At the r²SCAN+rVV10 with HSE06 band edges level, R3m InSe(0001) on Fm-3m GeTe(111) shows a VBO (InSe − GeTe) of -1.18 eV and a CBO (InSe − GeTe) of -0.334 eV.
According to r²SCAN+rVV10 with HSE06 band edges, Cu₂CdGeSe₄(001)/InGaAs₂(001) [zincblende (100)] has a VBO (Cu₂CdGeSe₄ − InGaAs₂) of -0.985 eV and a CBO (Cu₂CdGeSe₄ − InGaAs₂) of -0.716 eV.
At the r²SCAN+rVV10 with HSE06 band edges level, CoAl₂O₄(100)/SrBi₂Ta₂O₉(100) shows a VBO (CoAl₂O₄ − SrBi₂Ta₂O₉) of 1.59 eV and a CBO (CoAl₂O₄ − SrBi₂Ta₂O₉) of 2.94 eV.
According to r²SCAN+rVV10 with HSE06 band edges, R-3m B(01-12) on F-43m LiZnN(100), fit 3 has a VBO (B − LiZnN) of 0.591 eV and a CBO (B − LiZnN) of 0.745 eV.
At the r²SCAN+rVV10 with HSE06 band edges level, Fm-3m LiI(100) on Cmcm CaSO4(010) shows a VBO (LiI − CaSO₄) of 2.74 eV and a CBO (LiI − CaSO₄) of -0.514 eV.
At the r²SCAN+rVV10 with HSE06 band edges level, Cs₂HgO₂(001)/InAs(110), coincidence cell 2 shows a VBO (Cs₂HgO₂ − InAs) of 0.489 eV and a CBO (Cs₂HgO₂ − InAs) of 3.61 eV.
At the r²SCAN+rVV10 with HSE06 band edges level, CuGaS₂(110)/CdTe(110) shows a VBO (CuGaS₂ − CdTe) of -0.232 eV and a CBO (CuGaS₂ − CdTe) of 0.660 eV.
According to r²SCAN+rVV10 with HSE06 band edges, I4/mmm Cs2HgO2(110) on Pnma Rb2ZnCl4(001) has a VBO (Cs₂HgO₂ − Rb₂ZnCl₄) of 2.66 eV and a CBO (Cs₂HgO₂ − Rb₂ZnCl₄) of 0.107 eV.
According to r²SCAN+rVV10 with HSE06 band edges, Fm-3m NaCl(100) on I41/a BaWO4(001) has a VBO (NaCl − BaWO₄) of 0.179 eV and a CBO (NaCl − BaWO₄) of 0.649 eV.
At the r²SCAN+rVV10 with HSE06 band edges level, SrCuAs(0001)/WSe₂(0001) shows a VBO (SrCuAs − WSe₂) of 1.39 eV and a CBO (SrCuAs − WSe₂) of 0.499 eV.
At the r²SCAN+rVV10 with HSE06 band edges level, ZrOS(110)/CuAlSe₂(110) shows a VBO (ZrOS − CuAlSe₂) of -1.65 eV and a CBO (ZrOS − CuAlSe₂) of -0.475 eV.
At the r²SCAN+rVV10 with HSE06 band edges level, CuGaO₂(011̄2)/TiO₂(100) (P4₂/mnm) shows a VBO (CuGaO₂ − TiO₂) of 1.77 eV and a CBO (CuGaO₂ − TiO₂) of 0.840 eV.
According to r²SCAN+rVV10 with HSE06 band edges, cubic GaN(111)A/SnS₂(0001) has a VBO (GaN − SnS₂) of -0.741 eV and a CBO (GaN − SnS₂) of -0.0207 eV.
According to r²SCAN+rVV10 with HSE06 band edges, Cmcm Sr3Sn2O7(100) on I4/mmm Ba2SnO4(001) has a VBO (Sr₃Sn₂O₇ − Ba₂SnO₄) of -0.110 eV and a CBO (Sr₃Sn₂O₇ − Ba₂SnO₄) of -0.401 eV.
At the r²SCAN+rVV10 with HSE06 band edges level, RbHoS₂(101̄4)/InP(110) (remark: 4f levels left out) shows a VBO (RbHoS₂ − InP) of -0.942 eV and a CBO (RbHoS₂ − InP) of 0.831 eV.
At the r²SCAN+rVV10 with HSE06 band edges level, P21/c La2SiO5(100) on I-42d CuGaSe2(101) shows a VBO (La₂SiO₅ − CuGaSe₂) of -2.08 eV and a CBO (La₂SiO₅ − CuGaSe₂) of 2.80 eV.
At the r²SCAN+rVV10 with HSE06 band edges level, MgSiAs₂(100)/Cu₂O(111) shows a VBO (MgSiAs₂ − Cu₂O) of 0.423 eV and a CBO (MgSiAs₂ − Cu₂O) of 0.228 eV.
At the r²SCAN+rVV10 with HSE06 band edges level, WS₂(0001)/Bi₂Te₂Se(0001) shows a VBO (WS₂ − Bi₂Te₂Se) of -0.159 eV and a CBO (WS₂ − Bi₂Te₂Se) of 1.05 eV.
At the r²SCAN+rVV10 with HSE06 band edges level, MgMoN₂(0001)/RbBr(100) shows a VBO (MgMoN₂ − RbBr) of 5.63 eV and a CBO (MgMoN₂ − RbBr) of 1.55 eV.
According to r²SCAN+rVV10 with HSE06 band edges, TiS₂(0001)/K₂SnCl₆(111) has a VBO (TiS₂ − K₂SnCl₆) of 1.53 eV and a CBO (TiS₂ − K₂SnCl₆) of -1.55 eV.
At the r²SCAN+rVV10 with HSE06 band edges level, Ba₃W₂O₉(011̄2)/InAs(110) shows a VBO (Ba₃W₂O₉ − InAs) of -3.09 eV and a CBO (Ba₃W₂O₉ − InAs) of 1.55 eV.
According to r²SCAN+rVV10 with HSE06 band edges, triclinic HfZrO₄(001) [baddeleyite (001)]/GdScO₃(110) (remark: 4f levels left out) has a VBO (HfZrO₄ − GdScO₃) of -0.530 eV and a CBO (HfZrO₄ − GdScO₃) of -1.44 eV.
At the r²SCAN+rVV10 with HSE06 band edges level, Cu₃VS₄(110)/Bi₂Sn₂O₇(110) shows a VBO (Cu₃VS₄ − Bi₂Sn₂O₇) of 2.36 eV and a CBO (Cu₃VS₄ − Bi₂Sn₂O₇) of 0.855 eV.
At the r²SCAN+rVV10 with HSE06 band edges level, Fm-3m SrO(100) on Fm-3m MgS(100) shows a VBO (SrO − MgS) of -1.99 eV and a CBO (SrO − MgS) of -1.05 eV.
According to r²SCAN+rVV10 with HSE06 band edges, F-43m LiZnP(110) on P42/mnm SnO2(110), fit 2 has a VBO (LiZnP − SnO₂) of 2.98 eV and a CBO (LiZnP − SnO₂) of 1.98 eV.
At the r²SCAN+rVV10 with HSE06 band edges level, YI₃(0001)/Ag₂ZnSnS₄(001) shows a VBO (YI₃ − Ag₂ZnSnS₄) of -1.64 eV and a CBO (YI₃ − Ag₂ZnSnS₄) of 0.414 eV.
According to r²SCAN+rVV10 with HSE06 band edges, Na₂Se(110)/CuGaS₂(101) has a VBO (Na₂Se − CuGaS₂) of -0.915 eV and a CBO (Na₂Se − CuGaS₂) of -0.152 eV.
At the r²SCAN+rVV10 with HSE06 band edges level, CaGeN₂(100)/rhombohedral GeTe(112̄0) shows a VBO (CaGeN₂ − GeTe) of -1.74 eV and a CBO (CaGeN₂ − GeTe) of 1.57 eV.
According to r²SCAN+rVV10 with HSE06 band edges, LuN(100)/Ca₃SnO(100) has a VBO (LuN − Ca₃SnO) of -2.14 eV and a CBO (LuN − Ca₃SnO) of -1.32 eV.
According to r²SCAN+rVV10 with HSE06 band edges, Ia-3 Dy2O3(110) on Ia-3 Gd2O3(110) (remark: 4f levels left out) has a VBO (Dy₂O₃ − Gd₂O₃) of -0.0536 eV and a CBO (Dy₂O₃ − Gd₂O₃) of 0.0467 eV.
According to r²SCAN+rVV10 with HSE06 band edges, AlGaAs₂(112) [zincblende (110)]/ZnO(112̄0) has a VBO (AlGaAs₂ − ZnO) of 1.91 eV and a CBO (AlGaAs₂ − ZnO) of 1.14 eV.
According to r²SCAN+rVV10 with HSE06 band edges, P4/nmm SnO(001) on Immm K2PtS2(011) has a VBO (SnO − K₂PtS₂) of 0.104 eV and a CBO (SnO − K₂PtS₂) of -2.06 eV.